{"compound": "InGaAlAs3", "space_group": "Cm", "system": "(010) surface, 6.2 Å film", "method": "HSE06@PBE", "calculated energy band gap [eV]": 1.1}
{"compound": "ordered Cd0.5Zn0.5Se0.5Te0.5(11-20)", "space_group": "R3m, rhombohedral", "system": "slab thickness = 8.6 Å", "method": "HSE06@PBE", "calculated E_g (direct) [eV]": 2.245}
{"compound": "rutile (TiO2)", "system": "(001) facet, slab thickness = 7.4 Å", "method": "PET-OMat-S (machine-learned potential)", "surface formation energy [J/m^2]": 1.5, "experimental value": "TiO2 (rutile, P42/mnm): mean surface energy 2.2 J/m² (anhydrous surface)"}
{"compound": "ordered Ga0.5Al0.5Sb0.75As0.25", "space_group": "Cm, monoclinic", "method": "SevenNet-0+D3(BJ) (machine-learned potential)", "bulk elastic modulus [GPa]": 53}
{"compound": "LiCoSc2", "space_group": "Fm-3m", "system": "neutral Sc vacancy, 32-atom cell", "method": "r2SCAN meta-GGA", "average displacement of first-nearest-neighbor atoms away from the defect site [angstrom]": -0.431, "maximum atomic displacement in the host lattice [angstrom]": 0.977}
{"compound": "C1 Hf2 N1", "space_group": "R-3m, rhombohedral", "system": "V_N[0] defect, 32-atom simulation cell, with respect to the elemental phases", "method": "PET-OMAD-S (machine-learned potential)", "E_form [eV]": 3.9}
{"compound": "As1 C11 Si6 Ti6", "space_group": "P3m1, trigonal", "system": "dopant pair: middle", "method": "HSE06+D3(BJ)", "calculated maximum gap around the Fermi energy [eV]": 1.018, "calculated ε(lowest unoccupied) − ε(highest occupied) [eV]": 0.207}
{"compound": "wurtzite LiCl(11-20)", "system": "slab thickness = 9.8 Å", "method": "vdW-DF-cx", "calculated E_g (direct) [eV]": 5.936, "experimental value": "bulk LiCl (NaCl structure, Fm-3m): band gap 9.4 eV"}
{"compound": "Si4 Ta1 Ti1(110)", "space_group": "F222, orthorhombic", "system": "slab thickness = 8.3 Å", "method": "r2SCAN meta-GGA", "average distance from each atom to its closest neighbor [angstrom]": 2.508, "distance between the top and bottom atomic planes of the slab [angstrom]": 7.237, "minimum distance between any two atoms [angstrom]": 2.464}
{"compound": "R8 Ge(11-20)", "space_group": "R-3, rhombohedral", "system": "12.3 Å thick hydrogen-passivated film", "method": "DFT (PBEsol)", "film thickness t between the outermost non-hydrogen atom centers [angstrom]": 11.77, "minimum interatomic distance excluding H atoms [angstrom]": 2.408}
{"compound": "ordered Mg0.5Zn0.5Te", "space_group": "R3m, rhombohedral", "method": "r2SCAN meta-GGA", "volume [Å³/atom]": 31}
{"compound": "Cd1 N2 Rb1 Sc1", "space_group": "Pmm2, orthorhombic", "system": "Cs_Rb defect, 1/6 substitution", "method": "MACE-MPA-0 (machine-learned potential)", "substitution energy E_sub [eV]": 0.0}
{"compound": "TiW", "space_group": "Cmmm", "system": "(100) surface, 9.4 Å film", "method": "EAM (force field)", "surface formation energy [J/m^2]": 2.3}
{"compound": "ordered Si0.5Ge0.5(010)", "space_group": "Ama2, orthorhombic", "system": "11.1 Å thick hydrogen-passivated film", "method": "DFT (PBE)", "ionization potential [eV]": 4.8}
{"compound": "GeSi3", "space_group": "P3m1", "method": "HSE06 hybrid DFT", "calculated energy band gap [eV]": 1.0}
{"compound": "Mo1 N1(10-10)", "space_group": "P6_3/mmc, hexagonal", "system": "slab thickness = 12.3 Å", "method": "DFT (PBEsol)", "E_vac − E_F [eV]": 4.9, "experimental value": "Mo1 N1 (phase not stated): work function 5.33 eV (capacitor top electrode material)"}
{"compound": "Pt1 Si4 Ti3", "space_group": "Pm, monoclinic", "system": "V_Ti[0] defect (site 2 of 3), periodic cell with 32 atoms", "method": "r2SCAN meta-GGA", "DOS near E_F (about ±0.4 eV) [states/eV per atom]": 0.501}
{"compound": "CsCl-type RhIn(110)", "system": "slab thickness = 9.0 Å", "method": "DFT (PBEsol)", "surface formation energy [J/m^2]": 1.3}
{"compound": "Nb1 Si6 W2", "space_group": "C222, orthorhombic", "system": "W_Nb[0] defect, periodic cell with 36 atoms", "method": "DFT (PBEsol)", "DOS near E_F (about ±0.4 eV) [states/eV per atom]": 0.213}
{"compound": "beta-GaN(110)", "system": "slab thickness = 11.1 Å", "method": "DFT-LDA", "calculated energy band gap [eV]": 1.6, "experimental value": "bulk GaN (zincblende, F-43m): band gap 3.3 eV (0 K, direct)"}
{"compound": "La1 Pt5", "space_group": "Cmmm, orthorhombic", "method": "DFT (PBEsol)", "DOS near E_F (about ±0.4 eV) [states/eV per atom]": 0.667}
{"compound": "Ga8 Pt1 Zn1", "system": "(010)-oriented film, slab thickness of about 12 Å, surface indexed in the ordered cell", "method": "DFT (PBE)", "a-axis length [angstrom]": 5.677, "b-axis lattice constant [angstrom]": 5.711, "average distance from each atom to its closest neighbor [angstrom]": 2.570, "thickness d from the bottommost to the topmost atom [angstrom]": 8.727}
{"compound": "Bi1 S3 Sb1", "space_group": "Pnma, orthorhombic", "system": "two-dimensional crystal, 2L", "method": "HSE06@PBE", "electron affinity χ [eV]": 4.0}
{"compound": "Rb3KHg2O4", "space_group": "Amm2", "method": "DFT (PBE)", "remark": "doubtful: it includes the strain energy of another functional's geometry", "ΔE_mix vs. I4/mmm K2HgO2 and I4/mmm Rb2HgO2 [meV atom⁻¹]": 6.128}